[GGA-PBEsol] cubic HfSe₈Sn₃ (space group Pm-3m), at 8 GPa: a-axis lattice constant = 6.454 angstrom, density ρ = 7.205 g/cc, mean NN distance = 2.727 angstrom, d_min(Hf–first shell) = 2.692 angstrom, longest Hf–neighbour distance in the first coordination sphere = 2.692 angstrom, relative change in volume ΔV/V0 = -10.06 %
[GGA-PBE] monoclinic F₆LaLu (space group P2/m), +0.8% uniaxial strain along [010]: a-axis lattice constant = 4.483 angstrom, lattice constant b = 4.082 angstrom, c-axis lattice parameter = 6.988 angstrom, density ρ = 5.556 g/cc, mean NN distance = 2.272 angstrom, d_min(La–first shell) = 2.242 angstrom
[GGA-PBE] rhombohedral Co₉YZr₂ (space group R3m): a-axis lattice constant = 4.847 angstrom, c-axis lattice parameter = 24.20 angstrom
[GGA-PBEsol] rhombohedral GaMg₂Ni₃ (space group R-3m), +3% uniaxial strain along [1-100]: a-axis lattice constant = 5.062 angstrom, c-axis lattice parameter = 11.30 angstrom, density ρ = 5.964 g/cc, mean NN distance = 2.503 angstrom, d_min(Ni–first shell) = 2.372 angstrom, longest Ni–neighbour distance in the first coordination sphere = 2.909 angstrom